Q: What does PBEsol give for Hf at the (11-21)[1-100] symmetric tilt grain boundary of hcp Ru (1 solute atom per 0.84 nm²) (remark: the same calculation in r2SCAN missed its lab check)?
A: The segregation energy at the preferred site with respect to the substitutional position in bulk Ru (negative = exothermic) is -0.52 eV.